{"compound": "IGZO", "space_group": "No. 10", "system": "substitutional Mn impurity at the Ga site (MnGa), Ga and Zn ordered in rows, charge -1, spin 5/2, about Cs symmetry, nucleus: In with 6 O at 2.17 to 2.23 Å, 3.66 Å from the atom with the most spin", "method": "r²SCAN on HSE06 geometries", "remark": "the isotropic part lacks core polarization", "Fermi contact hyperfine parameter a of ¹¹⁵In [MHz]": 12.5, "axial component of the ¹¹⁵In hyperfine tensor, (A∥ − a_iso)/2 [MHz]": 0.43}
{"compound": "bixbyite indium oxide", "system": "Mg–F complex (Mg_In–F_i), charge -1, spin 1/2, on the In site with 6 O at a mean 2.18 Å, about C1 symmetry, nucleus: In with 6 O at 2.15 to 2.28 Å and 1 F at 2.16 Å, 2.18 Å from the atom with the most spin", "method": "r²SCAN on HSE06 geometries", "remark": "a lower, rearranged state exists; the isotropic part lacks core polarization", "Fermi contact hyperfine parameter a of ¹¹⁵In [MHz]": -84.0, "axial component of the ¹¹⁵In hyperfine tensor, (A∥ − a_iso)/2 [MHz]": -1.65}
{"compound": "zinc-blende InP", "space_group": "F-43m", "system": "C on P's site next to a vacancy of P, charge +1, spin 1/2, about Cs symmetry, nucleus: In with 4 P at 2.55 to 2.59 Å, 4.11 Å from the atom with the most spin, mean of 2 alike", "method": "DD-PBE0 on HSE06 geometries", "remark": "this charge is never the stable one; the isotropic part lacks core polarization", "Fermi contact hyperfine parameter a of ¹¹⁵In [MHz]": 56.0, "axial component of the ¹¹⁵In hyperfine tensor, (A∥ − a_iso)/2 [MHz]": 3.52}
{"compound": "diamond-cubic Ge", "space_group": "Fd-3m", "system": "In on Ge's site next to a vacancy of Ge, at the measured lattice, charge -2, spin 1/2, about C2h symmetry, nucleus: In with 6 Ge at 2.83 to 2.86 Å, part of the defect, 2.85 Å from the atom with the most spin", "method": "r²SCAN on HSE06 geometries", "remark": "probably depends on the cell's size; sensitive to the k-mesh; the isotropic part lacks core polarization; in a test radical the isotropic part was over 25% off the all-electron value", "Fermi contact hyperfine parameter a of ¹¹⁵In [MHz]": -210, "axial component of the ¹¹⁵In hyperfine tensor, (A∥ − a_iso)/2 [MHz]": 1.84}
{"compound": "β-gallium oxide", "system": "In–vacancy complex (InGa–VO), charge +1, spin 1/2, on the Ga site with 4 O at a mean 1.84 Å and the O site with 3 Ga at a mean 1.91 Å, about Cs symmetry, nucleus: In with 3 O at 2.05 to 2.07 Å, part of the defect and with the most spin", "method": "PBEsol on HSE06 geometries", "remark": "this charge is never the stable one; the isotropic part lacks core polarization", "Fermi contact hyperfine parameter a of ¹¹⁵In [MHz]": 3998, "axial component of the ¹¹⁵In hyperfine tensor, (A∥ − a_iso)/2 [MHz]": 96.1}
{"compound": "wurtzite GaN", "space_group": "P63mc", "system": "B on Ga's site next to In on Ga's site, charge +1, spin 1/2, about C1 symmetry, nucleus: In with 4 N at 2.09 to 2.16 Å, part of the defect, 3.83 Å from the atom with the most spin", "method": "HSE06", "remark": "the isotropic part lacks core polarization", "Fermi contact hyperfine parameter a of ¹¹⁵In [MHz]": -2.89, "axial component of the ¹¹⁵In hyperfine tensor, (A∥ − a_iso)/2 [MHz]": 0.33}